According to HSE06, the ordered Hf0.5Ti0.5NbO4 (1 0 0) surface (#35) (10.1 Å film) (remark: doubtful: it includes the strain energy of another functional's geometry) has a surface energy of 0.68 J/m².

According to r2SCAN, Pb6S2TeSe3 (#5) (remark: doubtful) has a hole mass (harmonic mean over directions) of 0.141 m_e.

At the BEEF-vdW level, the LaIrIn2 (0 1 0) surface (#63) (15.3 Å film) (remark: doubtful: it includes the strain energy of another functional's geometry) shows a surface energy of 0.82 J/m².

At the HSE06 level, a Hf substitutional on Zr (Hf_Zr) in NaZr2AsTe2 (#166) (1 in 8) shows a density of states within about 0.4 eV of the Fermi level of 0.243 states/eV per atom.

According to rev-vdW-DF2, a sheet of LaOAt (P4/nmm) (1 layer) has an energy of formation of -2.89 eV per atom.

At the PBEsol level, a neutral N interstitial in Sr3CaZn2 (P4/mmm) (24-atom cell, from the pure elements) shows a defect formation energy of -2.00 eV.

According to HSE06, rubidium triiodide (RbI3) (#62) has a calculated smallest direct gap of 2.927 eV.

At the LDA level, a neutral Sc vacancy (site 2 of 2) in Sc3In3Ga2N8 (P2/m) (32-atom cell) (remark: doubtful) shows a net spin moment of the cell of 0.286 μB and a largest spin moment on one atom of 0.028 μB.

According to rMS-RPBEl, the Mg3RuRh2Sn3 (10-10) surface (#189) (13.0 Å film) has a work function of 4.11 eV.

At the PBEsol level, the SrNiAl2 (11-20) surface (#160) (10.5 Å film) shows a surface energy of 1.09 J/m².

At the PBEsol+U level, a neutral vacant Cr site (Va_Cr) in potassium dichromate (K2Cr2O7) (#15) (44-atom cell) shows a net spin moment of the cell of 6 μB and a largest spin moment on one atom of 1.823 μB.

According to PBEsol, a neutral vacant Fe site (Va_Fe) in FeCo4Al3 (#123) (32-atom cell) has a density of states within about 0.4 eV of the Fermi level of 0.591 states/eV per atom, a spin polarisation near the Fermi level of -5.60 %, a net spin moment of the cell of 14.21 μB and a largest spin moment on one atom of 2.804 μB.